Simulation summary

1. LiY$_2$C [P$\bar{3}$m1]: r2SCAN meta-GGA incompressibility 37 GPa